{"formula": "elpasolite AlF₆NaRb₂", "xc": "PBE", "electron effective mass m* [mₑ]": 0.50}
{"formula": "CaO₆PbTi₂", "sg": "No. 107", "xc": "PBE", "remark": "doubtful", "electron effective mass m* [mₑ]": 0.90}
{"formula": "CsCl-type TlI", "sg": "Pm-3m", "xc": "MS2", "electron effective mass m* [mₑ]": 0.29}
{"formula": "ordered In₀.₅Sc₀.₂₅Al₀.₂₅N", "sg": "No. 8", "case": "uniaxial [100] strain of -1%", "xc": "AM05", "electron effective mass m* [mₑ]": 0.20}
{"formula": "GaSc3AlN5", "sg": "Cm", "xc": "vdW-DF", "electron effective mass m* [mₑ]": 0.43}
{"formula": "ordered CdSe₀.₂Te₀.₈", "sg": "No. 160", "xc": "PBE", "electron effective mass m* [mₑ]": 0.04}
{"formula": "CuO₄ScSi", "sg": "No. 24", "case": "at 3 GPa", "xc": "rev-vdW-DF2", "electron effective mass m* [mₑ]": 0.62}
{"formula": "ZnSn3O4", "sg": "P4mm", "case": "at 1 GPa", "xc": "rev-vdW-DF2", "remark": "doubtful", "electron effective mass m* [mₑ]": 0.53}
{"formula": "AlAs₄BGa₂", "sg": "No. 6", "case": "uniaxial [100] strain of -1.5%", "xc": "MS2", "electron effective mass m* [mₑ]": 0.21}
{"formula": "fluorite CdF₂", "case": "with the lattice vectors of CaF₂", "xc": "r2SCAN+D3(BJ)", "electron effective mass m* [mₑ]": 0.40, "expt.": "unstrained CdF2 (Fm-3m): electron mass 0.4 m_e"}
{"formula": "LiCl", "sg": "Fm-3m", "case": "at 3 GPa", "xc": "GLLB-SC", "electron effective mass m* [mₑ]": 0.46}
{"formula": "rutile O₂Sn", "case": "uniaxial [001] strain of -1.5%", "xc": "LDA", "electron effective mass m* [mₑ]": 0.19, "expt.": "unstrained O2Sn (P42/mnm): electron mass 0.3 m_e (density-of-states)"}